Computed values

Q: What does TASK give for vacant N site near the boundary between Al<sub>2</sub>O<sub>3</sub> and Al<sub>0.25</sub>Ga<sub>0.75</sub>N(0001) (1.5 Å into the Al0.25Ga0.75N from interface 1, the Ga face, (0001), of Al0.25Ga0.75N against Al2O3, at a site bonded to 1 Al + 3 Ga) (remark: one site in one model; the defect moves or rebonds away from this site; not converged with the cell's size; the same calculation in HSE06 missed its lab check)?
A: The effective correlation energy U (charge +2) is -0.03 eV and the effective correlation energy U (charge +1) is 2.70 eV.

Task: estimate the PBEsol ΔSCF on r2SCAN geometries result for a Ti atom (bonded to 6 N at 1.90 to 2.33 Å; bonded to the added N; in the electrode's outer plane) at N on O's site (2.1 Å into the monoclinic HfO2(010) from the electrode's outer plane) in a stack of TiN(001)/HfO<sub>2</sub>(010)/TiN(001) heterostructure with HfO<sub>2</sub> in the monoclinic phase (remark: atoms' shifts narrowly missed their lab check; one small model of the interface; the stack has a lower, rebuilt form; includes a wider rearrangement of the stack; atoms move off their sites).
Answer: core-level Ti 2p3/2 binding energy (from the Fermi level, calibrated to one measured line) 455.94 eV, core-level Ti 2p binding-energy shift (relative to the mean line inside the electrode without the defect) 0.42 eV, initial-state part of the Ti 2p shift (relative to the mean line inside the electrode without the defect) 0.19 eV and final-state (screening) part of the Ti 2p shift (relative to the mean line inside the electrode without the defect) 0.23 eV

Q: What does scalar-relativistic r2SCAN give for an isolated pair of neutral He and Sr atoms (lowest electronic state found, relative to the separate atoms) (remark: not checked against measurements)?
A: The interaction energy (0.07 Å apart) is 9115.5 eV, the interaction energy (0.1 Å apart) is 5342.0 eV, the interaction energy (0.125 Å apart) is 3713.9 eV, the interaction energy (0.15 Å apart) is 2695.5 eV, the interaction energy (0.2 Å apart) is 1556.1 eV and the interaction energy (0.25 Å apart) is 992.4 eV.

Task: estimate the HSE06 result for the complex formed by an Al dopant on a Zr site and interstitial H (Al<sub>Zr</sub>–H<sub>i</sub>) in monoclinic ordered Hf<sub>0.5</sub>Zr<sub>0.5</sub>O<sub>2</sub> (space group Pc) (an ordered alloy, in its lowest form at each charge) (remark: not checked against measurements).
Answer: relaxation volume (charge 0) -0.9 Å³, slope of the formation energy with tensile biaxial strain in the (001) plane (charge 0) 34 meV/% and slope of the formation energy with tensile strain under uniaxial stress along [100] (charge 0) -58 meV/%

Q: What does LDA give for vacancy-compensated Ga-doped Pca2₁ Hf<sub>0.5</sub>Zr<sub>0.5</sub>O<sub>2</sub>, Ga on 12.5% of cation sites and vacancies on 3.12% of O sites ((001) film at +2% biaxial strain, one quasi-random Hf14Zr14Ga4O62 cell, single domain, axis 1 the long one and 3 along the polarization as counted from fluorite) (remark: not checked against measurements; the polar phase is strongly distorted)?
A: The elastic constant C11 is 266 GPa, the elastic constant C22 is 343 GPa, the elastic constant C33 is 341 GPa, the elastic constant C23 is 118 GPa, the elastic constant C13 is 94 GPa and the elastic constant C12 is 89 GPa.

Q: What does ωB97M(2)//PBE0-D3(BJ) give for the gas-phase reaction SiH3(Me-amd) → SiH2(Me-amd) + H (Me-amd: N,N'-dimethylacetamidinato)?
A: The bond dissociation enthalpy at 298 K is 385.5 kJ/mol.

Q: What does r2SCAN give for Al replacing Ru at the Σ9 (221) symmetric tilt boundary about [1-10] in CsCl-type RuAl (substituting for Ru 2.9 Å from the boundary plane, one antisite atom per 0.80 nm²) (remark: not checked against measurements)?
A: The segregation energy from a substitutional site in bulk RuAl (negative if bound) is -0.67 eV.

Q: What does RPBE//rev-vdW-DF2 give for adsorbed SiH<sub>2</sub>Cl on Ni(111) (remark: the same calculation in rev-vdW-DF2 missed its lab check)?
A: The formation energy (against SiH4(g), HCl(g) and H2(g)) is -1.68 eV.

Task: estimate the PBEsol on HSE06 geometries result for the complex formed by a C dopant on an O site and interstitial F (C<sub>O</sub>–F<sub>i</sub>) in α-quartz SiO<sub>2</sub> (charge 0, spin 1/2, about C1 symmetry).
Answer: net spin on all the C atoms 0.72 electrons, net spin on all the F atoms 0.12 electrons, net spin on all the O atoms 0.11 electrons and net spin on all the Si atoms 0.05 electrons

Q: What does r2SCAN+rVV10 give for MgCp2 adsorbed on amorphous Al2O3 with 7.2 OH per nm² (coverage 0.90 per nm², intact) (remark: partly dissociated, with a bond stretched by over 18%; one small patch, and a learned potential made the glass; the surface is metastable, as it has a lower form; a bond of the surface opens)?
A: The net Bader charge on the adsorbate is 0.14 e and the vacuum level shift on adsorption is 0.83 eV.

Task: estimate the HISS result for a missing oxygen atom near the interface of o-Hf<sub>0.5</sub>Zr<sub>0.5</sub>O<sub>2</sub>(100) on a-SiO<sub>2</sub> (4.6 Å into the amorphous SiO2 from interface 2, at a site bonded to 2 Si) (remark: one site in one model; a metastable level in HSE06; not converged with the cell's size; the same calculation in HSE06 missed its lab check).
Answer: transition level above valence band of orthorhombic Hf0.5Zr0.5O2 (+2/+1) 4.15 eV

Q: What does transition-state theory on optB88-vdW//r2SCAN+rVV10 give for the reaction Mo(C6H6)2 → C12H11Mo* + H* (by C-H scission) at a full inhibitor layer of acetic acid (bound by AcOH → C2H3O* + O* + ½ H2; 3.9 per nm²) on clean (110) surface of molybdenum (1.54 nm² cell, gas at 10 Pa) (remark: not checked against measurements; a structure isn't fully relaxed; the top may be a constrained point on the way into the layer; with estimated vibrations)?
A: The log10 of the reaction probability per collision (250 °C) is -14.6.

Q: What does HSE06 on r2SCAN geometries give for a Zn atom (bonded to 4 O; 4.00 Å from the defect) at an O vacancy (charge +2; the missing O was bonded to 1 In, 1 Ga and 2 Zn; nearest metals Zn at 1.9 Å, Ga at 2.1 Å, Zn at 2.5 Å, In at 3.0 Å and Ga at 3.1 Å) in amorphous-phase InGaZnO<sub>4</sub> (remark: such values missed their lab check; a learned potential made the glass)?
A: The quadrupole coupling C_Q of ⁶⁷Zn is 13.4 MHz.

Task: estimate the HSE06 on r2SCAN geometries result for an O atom (bonded to 2 Ga and 1 Zn at 1.85 to 2.05 Å) in amorphous Ga-Zn oxide (Ga:Zn = 2:1) (defect-free, quenched sample 2) (remark: such values missed their lab check; a learned potential made the glass).
Answer: quadrupole coupling C_Q of ¹⁷O 5.16 MHz

Task: estimate the ωB97M-V//ωB97X-D3(BJ) result for the reactant complex of the gas-phase ligand exchange WH2Cp2 + Al(CH3)3 → WH2(CH3)Cp + Al(CH3)2Cp (singlet) (remark: not checked against measurements).
Answer: enthalpy at 298 K relative to the separated reactants -71.4 kJ/mol

Q: What does HSE06 on r2SCAN geometries give for an O atom (bonded to 2 Ga; 3.91 Å from the defect) at interstitial H (charge +1; as a hydroxyl; nearest metals Ga at 2.4 Å, Zn at 2.5 Å, Zn at 2.5 Å, Zn at 2.6 Å and Zn at 2.8 Å) in a-Ga-Zn-O (cation ratio Ga:Zn = 1:2) (remark: such values missed their lab check; a learned potential made the glass; includes a lasting rearrangement of the glass; the sign means little, as η is near 1)?
A: The quadrupole coupling C_Q of ¹⁷O is -4.73 MHz.